Calculated properties

InGaZnO4, O primary knock-on atom (PKA), layered, Ga/Zn-ordered structure, axes b < a < c, bonded to 2 Ga and 2 Zn, 182-atom cell at 0 K, kicked about 3° off the line of one of its bonds, away from that neighbour, 62° from pointing at a bonded neighbour, 102° from the c axis, on a line that passes 1.0 Å from the O atom 4.2 Å ahead, one trajectory after a recoil of 15.7 eV by r²SCAN molecular dynamics (remark: may be off, as a trajectory didn't conserve energy well) → time to peak potential energy 97.5 fs, recoil atom displacement at peak potential energy 4.10 angstrom, minimum Ga–Ga distance reached in the cell 2.92 angstrom, d_min(Ga–In) reached in the cell 3.31 angstrom, d_min(Ga–O) reached in the cell 1.62 angstrom, d_min(Ga–Zn) reached in the cell 2.77 angstrom
HfO2, Hf primary knock-on atom (PKA), monoclinic baddeleyite structure, axes a < b < c, β = 99°, bonded to 7 O, 192-atom cell at 0 K, kicked along [-0.6 -0.44 1], 25° from pointing at a bonded neighbour, on a line that passes 0.9 Å from the O atom 2.0 Å ahead, one trajectory after a recoil of 17.2 eV by r²SCAN molecular dynamics (remark: may be off, as a trajectory didn't conserve energy well) → time to peak potential energy 109.8 fs, recoil atom displacement at peak potential energy 1.38 angstrom, minimum Hf–Hf distance reached in the cell 2.43 angstrom, d_min(Hf–O) reached in the cell 1.75 angstrom, minimum O–O distance reached in the cell 2.14 angstrom
WS2, S primary knock-on atom (PKA), 2H polytype, bonded to 3 W, 150-atom cell at 0 K, at r2SCAN+rVV10's lattice, kicked along [-1 0.24 0.76 0.03], 38° from pointing at a bonded neighbour, on a line that passes 0.9 Å from the S atom 3.0 Å ahead, one trajectory after a recoil of 20.6 eV by r²SCAN molecular dynamics → time to peak potential energy 61.5 fs, recoil atom displacement at peak potential energy 3.74 angstrom, minimum S–S distance reached in the cell 1.69 angstrom, d_min(S–W) reached in the cell 1.78 angstrom, minimum W–W distance reached in the cell 2.78 angstrom